Calculated properties

According to transition-state theory on rev-vdW-DF2//r2SCAN+rVV10, the reaction Si3H8 → SiH(SiH3)2* + H* (opening one of the surface's Si-O bonds) on dried amorphous SiO2 with 1.4 × 10¹⁴ free OH/cm² and strained, exposed surface Si (1.45 nm² cell, gas at 10 Pa) (remark: this method missed its lab check on sticking probabilities; one patch of a glass that a learned potential made; the slab has a lower form) has an E_a(from adsorbed state, 250 °C) in the Arrhenius rate law of 0.47 eV, a decadic logarithm of the rate coefficient in s⁻¹ for reaction out of the adsorbed state at 250 °C of 7.1, a log10 of the reverse rate constant in s⁻¹ at 250 °C of -2.3 and a log10 of the forward rate per site in s⁻¹ at 250 °C, ignoring the reverse reaction of -1.7.